First-principles data

KNaCdO2 in C2/m, #12
functional: r²SCAN
nearest-neighbour bond length d(Cd–O): 2.07 angstrom
nearest-neighbour bond length d(Na–O): 2.26 angstrom
nearest-neighbour bond length d(K–O): 2.70 angstrom